{"compound": "a-SiO₂ slab with 4.1 surface OH per nm²", "system": "(dimethylamino)dimethyl(3,3,3-trifluoropropyl)silane adsorbed, 1.45 nm² supercell", "method": "r2SCAN+rVV10", "remark": "one patch of a glass that a learned potential made; the slab has a lower form", "shortest distance from the molecule's N to the surface's H [Å]": 1.52, "maximum fractional increase in the molecule's Si-N bond length upon adsorption [%]": 3, "Bader net charge of the adsorbate [e]": 0.12}
{"compound": "amorphous Si3N4 with 4.3 NH2 and 4.3 NH per nm²", "system": "hexamethyldisilazane adsorbed, 1.16 nm² cell", "method": "r2SCAN+rVV10", "remark": "one patch of a glass that a learned potential made; the slab has a lower form", "shortest distance from the molecule's N to the surface's H [Å]": 2.26, "shortest distance from the molecule's H to the surface's N [Å]": 2.38, "Bader net charge of the adsorbate [e]": -0.01}